Computed values

indium gallium zinc oxide (InGaZnO4) in P2/m, No. 10, Li–H defect pair (Li_Zn–H_i), Ga and Zn ordered in rows, charge +1, spin 1/2, about C1 symmetry, nucleus: In with 6 O at 2.14 to 2.29 Å and 1 H at 2.41 Å, 4.75 Å from the atom with the most spin
functional: HSE06 hybrid DFT
remark: the isotropic part lacks core polarization
¹¹⁵In hyperfine A-tensor eigenvalue with the smallest absolute value: -22.2 MHz
principal ¹¹⁵In hyperfine coupling constant of intermediate magnitude: -23.8 MHz
principal ¹¹⁵In hyperfine coupling constant of largest magnitude: -24.0 MHz

low quartz (SiO2), Ge–vacancy defect pair (Ge_Si–V_O), charge +1, spin 1/2, about C1 symmetry, nucleus: Si with 4 O at 1.61 to 1.62 Å, 3.2 Å from the atom with the most spin
functional: HSE06 hybrid DFT
remark: this charge is never the stable one
net spin within the atom's Voronoi cell: 0.007 electrons
s-orbital spin population in the atom's PAW sphere: 0.003 electrons
site-projected net spin of p character (PAW sphere): 0.005 electrons
d contribution to the site's PAW-sphere spin magnetisation: 0.002 electrons